DFT results

- (001) tetragonal BaLaPd4GeSi3 surface (P4/nmm), another cut: r²SCAN E_surf 0.8 J m-2
- Cs2PtSn3 (P-62m), (11-20) surface: r²SCAN+rVV10 (remark: perhaps lowered by a distortion) E_surf 0.3 J m-2
- (110) tetragonal Ba12Zn12PdZrS28 surface (I4/m): r²SCAN (remark: may be polar) E_surf 0.6 J m-2
- Ti7AgGa2 (P4/mmm), (100) surface: PBEsol E_surf 2.0 J m-2
- BeS (Cc), (010) surface: r²SCAN E_surf 0.6 J m-2
- (100) cubic Ba2NdFeO6 surface (Fm-3m): r²SCAN+U (remark: may be polar) E_surf 0.9 J m-2
- Ti2TaO3 (P-62m), (10-10) surface: r²SCAN E_surf 1.3 J m-2
- LaNi4Si (Cmmm), (010) surface, no spin: r²SCAN E_surf 1.7 J m-2
- A15 Mo3Sn (Pm-3n), (310) surface: PBEsol E_surf 2.5 J m-2
- (010) orthorhombic MgAl2GeAs4 surface (Pmn2_1): r²SCAN+rVV10 E_surf 0.8 J m-2
- (021) monoclinic ordered NaBa1.5Ca2.5B3N6 surface (P2/m): r²SCAN E_surf 1.1 J m-2
- (01-12) rhombohedral Li2ZrTeO6 surface (R3): r²SCAN (remark: may be polar) E_surf 1.4 J m-2
- (501) orthorhombic LaNi2As2 surface (Imm2), no spin: r²SCAN E_surf 1.1 J m-2
- (312) orthorhombic CsCuAl2Te4 surface (Ima2): r²SCAN+rVV10 E_surf 0.3 J m-2
- InSb2Se3S3 (Cm), (100) surface: r²SCAN+rVV10 E_surf 0.3 J m-2
- (101) monoclinic Cs2AuH2 surface (P2_1/m): r²SCAN+rVV10 E_surf 0.2 J m-2